DFT results

| Formula | Functional | Remark | Forward E_b with the local minimum just ahead of the TS on the path as initial state [eV] | Reverse barrier height measured from the first local minimum past the saddle point [eV] |
|---|---|---|---|---|
| reaction CH3CHNCH3* → CH3CNCH3* + H* on η2-CuAl(001) | non-spin-polarized r2SCAN+rVV10//rev-vdW-DF2 | the same calculation in rev-vdW-DF2 missed its lab check; these minima needn't be the lowest | 0.249 | 0.388 |
| reaction NH* → H* + N* on Ni2Al3(10-11) | non-spin-polarized r2SCAN+rVV10//rev-vdW-DF2 | the same calculation in rev-vdW-DF2 missed its lab check; these minima needn't be the lowest | 1.511 | 1.881 |